Pt₂Rh₃Co₃ in Pmm2 by WC (remark: doubtful: it includes the strain energy of another functional's geometry) → E_form 0.02 eV atom⁻¹
La2Pd4Sn3Si in P-4m2 by HSE06 → mean atomic volume 21.6 A^3/atom
HfSnS4 in P-3m1, on the lattice of HfTiS4 by rVV10 → second-order elastic constant C33 69.44 GPa, second-order elastic constant C44 14.39 GPa, Hill-averaged Poisson ratio 0.283
CS2 in Pbcn, at 1 GPa by EV93 → calculated direct gap E_g,dir 2.973 eV
B2 RuV by vdW-DF-cx → density of states within about 0.2 eV of the Fermi energy 1.659 states/eV per atom, average Fermi velocity 3.012 10⁵ m/s
copper(II) sulfate in I-4, keeping the AgSO₄ lattice by PBEsol (remark: doubtful: the cells may be in different spin or electronic states, so their differences needn't come from the stated change) → net magnetization 0.17 μB/atom
arsenic pentachloride in P2₁/c, keeping the SbCl₅ lattice by GW (G0W0@PBE) → calculated direct gap E_g,dir 3.537 eV
Nb3CrN3 in Immm by r²SCAN → mean atomic volume 11.3 A^3/atom